Simulation summary

* h-boron nitride, Mg_B defect, total magnetization (μB): 1 for q = 0, 0 for q = -1: HISS (remark: it has rearranged away from the named sites; this method missed its lab check) transition level above valence band (0/-1) 2.21 eV, transition level below conduction band (0/-1) 4.04 eV
* 4H-silicon carbide, Cl_C-As_Si pair, on a hexagonal Si lattice site and a quasi-cubic C lattice site, total spin moment 1 μB in the +3 charge state and 0 μB in the +2 charge state: HISS (remark: the pair isn't bound at some charges; this method missed its lab check) transition level above valence band (+3/+2) 1.19 eV, transition level below conduction band (+3/+2) 2.49 eV
* CdTe (cadmium telluride), Mg_i defect: DD-RSH-CAM + a hydrogenic model with r2SCAN's band mass (remark: a lower state may be missing; spin-orbit coupling matters here, and is left out; this method missed its lab check) transition level above valence band (+2/+1) 1.91 eV, transition level below conduction band (+2/+1) 0.05 eV, transition level above valence band (+1/0) 1.95 eV, transition level below conduction band (+1/0) 0.01 eV
* c-indium oxide, N_i defect, total magnetization (μB): 1 for q = +2, 2 for q = +1: HISS (remark: this method missed its lab check) transition level above valence band (+2/+1) 2.61 eV, transition level below conduction band (+2/+1) 0.93 eV
* ordered Ga0.25Al0.75P (P-43m), Pd_Al defect, atomically ordered alloy: DD-RSH-CAM (remark: less sure for a partly filled d or f shell; a charge may not be stable) transition level above valence band (+2/+1) 0.01 eV, transition level below conduction band (+2/+1) 2.45 eV
* ordered Ga0.75Al0.25P (P-43m), Zr_Al defect, atomically ordered alloy: r2SCAN with HSE06 band edges (remark: less sure for a partly filled d or f shell; this method missed its lab check) transition level above valence band (+1/0) 1.46 eV, transition level below conduction band (+1/0) 0.83 eV, transition level above valence band (0/-1) 2.04 eV, transition level below conduction band (0/-1) 0.25 eV
* ordered Ga0.875Al0.125As (F-43m), K_i defect, atomically ordered alloy: r2SCAN with HSE06 band edges + a hydrogenic model with r2SCAN's band mass (remark: a lower state may be missing; spin-orbit coupling matters here, and is left out) transition level above valence band (+1/0) 1.48 eV, transition level below conduction band (+1/0) 0.01 eV
* sapphire (alumina), Hg_Al defect, total magnetization (μB): 0 for q = -1, 1 for q = -2: HSE06 transition level above valence band (-1/-2) 7.35 eV, transition level below conduction band (-1/-2) 0.76 eV